Simulation summary

According to HSE06-D3(BJ) on r2SCAN+rVV10 geometries, one Ne atom on free-standing monolayer h-BN with a four-atom hole (one N and its three neighbours) whose 6 rim atoms are replaced by O (in its physisorption well) has a calculated occupied–unoccupied gap at the Brillouin-zone centre (68-atom periodic sheet) of 5.85 eV.

At the HSE06-D3(BJ) on r2SCAN+rVV10 geometries level, one Ar atom on free-standing pristine monolayer InSe (in its physisorption well) shows a calculated occupied–unoccupied gap at the Brillouin-zone centre (64-atom periodic sheet) of 2.51 eV.